DFT results

NiZn/ZnTe (001) interface | r2SCAN meta-GGA | interface energy E_int 0.95 J m⁻²
Ga3Ir on amorphous ZrO2 | r2SCAN meta-GGA (remark: a learned potential made the glass; this method failed a lab check: effective work function on HfO₂) | effective work function of the metal on the dielectric 3.782 eV
I4/mmm Cs2HgO2(001) on P42/mnm MgF2(100) | r²SCAN+rVV10 | ideal work of separation (W_sep) 0.15 J m⁻² | shortest nearest-neighbour distance across the interface 3.31 angstrom | dipole-induced potential shift at the interface -0.21 eV
orthorhombic K2PtS2 (001) covered by D8m W5Si3 (110) | r²SCAN+rVV10 | shortest nearest-neighbour distance across the interface 2.47 angstrom | dipole-induced potential shift at the interface 3.85 eV
hexagonal VP (10-10) on kesterite-type Cu2ZnGeTe4 (001) | r²SCAN+rVV10 with HSE06 band edges (remark: this method failed a lab check: a barrier's change between two metals on one substrate) | Schottky barrier height for electrons 0.14 eV | Schottky barrier height for holes 0.25 eV
MoSi2/O-terminated diamond (111) interface | r²SCAN with HSE06 band edges (remark: this method failed its lab check) | Schottky barrier height for electrons 2.63 eV | Schottky barrier height for holes 2.67 eV
L12 Ni3Si (110) on hexagonal Si3N4 (10-10) | r²SCAN+rVV10 with HSE06 band edges (remark: this method failed a lab check: a barrier's change between two metals on one substrate) | Schottky barrier height for electrons 3.46 eV | Schottky barrier height for holes 2.33 eV
La2Ni3/H-terminated diamond (111) interface | r²SCAN with HSE06 band edges (remark: this method failed its lab check) | Schottky barrier height for electrons 3.31 eV | Schottky barrier height for holes 1.99 eV